Computed values

## Si(001)–Si4O5N2 interface, Si atom (bonded to 2 O at 1.60 to 1.61 Å and 2 N at 1.73 to 1.86 Å; 2.2 Å from the defect's centre; 2.0 Å into the amorphous Si4O5N2 from the interface) at interstitial H (charge +1; at the interface) in a stack
r²SCAN ΔSCF on HSE06 geometries results
remark: atoms' shifts narrowly missed their lab check; one small model of the interface; the frozen core made Si's shifts 12% too large in test molecules; includes this model's interface dipole
core-level Si 2p binding-energy shift (relative to the mean line inside the Si without the defect): 4.48 eV

## 2×1-reconstructed Si(100) with each dimer atom terminated by one H, reaction Si-H* + ZrCp(NMe2)3 → Si-Zr(C5H5)(NMe2)2* + HNMe2 (ligand exchange on a hydrogen-ended surface), 1.18 nm² cell
r²SCAN+rVV10 results
remark: not checked against measurements
adsorption energy before reaction (negative if bound): -0.67 eV
reaction energy (from the separated reactants to the separated products): -0.24 eV
reaction energy (from the separated reactants to the adsorbed products, before desorption): -0.63 eV
desorption energy of the gaseous product: 0.40 eV

## a-HfO2 on a-InGaZnO4, model's 4 O atoms bonded to two Zn and one Ga in the amorphous InGaZnO4 in a stack
PBEsol on HSE06 geometries results
remark: atoms' shifts narrowly missed their lab check; one small model of the interface
mean initial-state O 1s binding-energy shift (relative to the mean line inside the amorphous InGaZnO4): -0.38 eV
lowest initial-state O 1s binding-energy shift (relative to the mean line inside the amorphous InGaZnO4): -0.75 eV
highest initial-state O 1s binding-energy shift (relative to the mean line inside the amorphous InGaZnO4): 0.20 eV

## amorphous indium-zinc oxide (1:1 In:Zn), O atom (of a hydroxyl; neighbours In at 2.09 Å (which has 5 O), Zn at 2.21 Å (5 O), In at 2.24 Å (6 O); H at 1.005 Å; 1.0 Å from the defect) at interstitial H (charge +1; as a hydroxyl; nearest metals In at 2.5 Å, In at 2.7 Å, In at 2.7 Å, Zn at 2.8 Å and Zn at 2.9 Å)
LAK on r²SCAN geometries results
remark: such values missed their lab check; a learned potential made the glass; includes a lasting rearrangement of the glass; the sign means little, as η is near 1
quadrupole coupling C_Q of ¹⁷O: 4.52 MHz
field-gradient asymmetry η: 0.96

## surface reaction CH3C(CH2)(CH3)NH2(ads) + O(ads) → CH3C(CH)(CH3)NH2(ads) + OH(ads) on Mo(110)
harmonic transition-state theory on RPBE//rev-vdW-DF2 results
log10 of the forward rate constant in s⁻¹ (200 °C, per site at unit coverages): -1.5
log10 of the forward rate constant in s⁻¹ (300 °C, per site at unit coverages): 1.1
log10 of the forward rate constant in s⁻¹ (400 °C, per site at unit coverages): 2.9
log10 of the backward rate constant in s⁻¹ (300 °C, per site at unit coverages): 6.2

## baddeleyite-type hafnium oxide, F dopant on an O site neighboring an O vacancy defect, charge 0, spin 1/2, on the O site with 4 Hf at a mean 2.20 Å and the O site with 3 Hf at a mean 2.08 Å, about C1 symmetry, nucleus: Hf with 7 O at 2.04 to 2.26 Å, 5.75 Å from the atom with the most spin
DD-PBE0 on HSE06 geometries results
remark: hardly checked against measurements for such a metal; the orbital term is left out, and may be large; the isotropic part lacks core polarization
isotropic ¹⁷⁷Hf hyperfine coupling a: 18.1 MHz
axial ¹⁷⁷Hf hyperfine coupling b (A∥ = a + 2b): -0.44 MHz

## SiO2 (amorphous, Si-CH3 coverage 4.1 nm⁻²), F atom (in C5H2F6O2; bonded to C; one of 6 alike) of reacted hexafluoroacetylacetone (enol) (turned into C6H5F6O2 (with CH3 from the slab, on Si)), coverage 0.69 per nm²
HSE06 ΔSCF on r²SCAN+rVV10 geometries results
remark: not checked against measurements; one small patch, and a learned potential made the glass; other products may be lower
core-level F 1s binding-energy shift (relative to F bonded to C in gaseous Hhfac, 1.34 Å from its heavy neighbour): -1.38 eV

## rutile titanium dioxide, interstitial H neighboring interstitial H, charge +1, spin 1/2, about C1 symmetry, nucleus: O with 3 Ti at 1.87 to 2.03 Å, 2.03 Å from the atom with the most spin
HSE06 hybrid DFT results
remark: this charge is never the stable one
isotropic ¹⁷O hyperfine coupling a: 6.12 MHz
axial ¹⁷O hyperfine coupling b (A∥ = a + 2b): -2.83 MHz
net spin on the atom (in its Voronoi cell): 0.015 electrons
net s spin on the atom (in its PAW sphere): -0.001 electrons
net p spin on the atom (in its PAW sphere): -0.008 electrons

## ZrSiO4 (I41/amd), vacancy of Zr, charge -3, spin 1/2, about Cs symmetry, nucleus: Zr with 8 O at 2.10 to 2.31 Å, 4.22 Å from the atom with the most spin
PBEsol on HSE06 geometries results
remark: this charge is never the stable one; the state is in doubt; the isotropic part is numerically unsure by about 3 MHz; the isotropic part lacks core polarization
isotropic ⁹¹Zr hyperfine coupling a: 1.06 MHz

## gas-phase dissociative ionization e⁻ + SnMe(OH)2 → Sn(OH)2 + CH3⁺ + 2 e⁻
B2GP-PLYP-D3(BJ)//ωB97X-D3(BJ) results
remark: not checked against measurements
thermochemical threshold energy at 0 K: 10.46 eV

## a-In-Ga-O (In:Ga = 1:5) containing an H_i defect, 180-atom sample no. 1
r2SCAN meta-GGA results
remark: a learned potential made the glass; the activation energy is too high, to judge by measurements
long-range migration barrier from the deepest site (charge +1): 1.44 eV

## MoPt2-type VNi2, r2SCAN structure, axes a < b < c
r²SCAN + Boltzmann transport with a constant relaxation time results
remark: this method missed its lab check on Hall coefficients for a constant mean free path; a component's sign depends on the scattering that is assumed; so anisotropic that a polycrystal's value can lie far from the mean
ordinary weak-field Hall coefficient at 295 K (negative if electron-like) (field along a): 1.63 ×10⁻¹⁰ m³/C
ordinary weak-field Hall coefficient at 295 K (negative if electron-like) (field along b): -0.416 ×10⁻¹⁰ m³/C
ordinary weak-field Hall coefficient at 295 K (negative if electron-like) (field along c): 0.813 ×10⁻¹⁰ m³/C
ordinary weak-field Hall coefficient at 295 K (negative if electron-like) (averaged over directions): 0.677 ×10⁻¹⁰ m³/C

## splitting of chemisorbed CCN into adsorbed C2 and a nitrogen adatom on Si-terminated TaSi2(10-12)
rev-vdW-DF2 results
C-N distance in the transition state (breaking bond): 1.83 Å
magnitude of the transition state's imaginary frequency (rigid slab): 465 cm-1
net Bader charge on the adsorbate in the transition state: -3.44 e
zero-point correction to the forward barrier: -0.07 eV

## ligand substitution [Ru(H2O)6]²⁺ + C3H3N2⁻ ⇄ [Ru(C3H4N2)(OH)(H2O)4]⁺ + H2O in aqueous medium, ligand, in any protonation state: imidazole
ωB97M-V/SMD//B3LYP-D4 with 12 explicit outer waters plus a DLPNO-CCSD(T) correction found without them results
remark: the same calculation in ωB97M-V/SMD missed its lab check; the method's mean absolute error on like measurements is 2.3 log units; a structure keeps a stray imaginary mode
log10 of the binding constant at 25 °C: 18.0

## CCHCHCC* → CHCHCC* + C* on Al/Co-terminated CoAl(110)
harmonic transition-state theory on r²SCAN+rVV10//rev-vdW-DF2 results
remark: the same calculation in rev-vdW-DF2 missed its lab check on barriers; the slab's lower magnetic state isn't used
log10 of the forward rate constant in s⁻¹ (200 °C): -4.2
log10 of the forward rate constant in s⁻¹ (300 °C): -1.3
log10 of the forward rate constant in s⁻¹ (400 °C): 0.7
log10 of the backward rate constant in s⁻¹ (300 °C, per site at unit coverages): 3.9

## the gas-phase dissociative ionization e⁻ + NiCl2(OMe2) → NiCl2 + Me2O⁺ + 2 e⁻
PBE0-D3(BJ)//ωB97X-D3(BJ) results
remark: not checked against measurements
thermochemical threshold energy at 0 K: 10.43 eV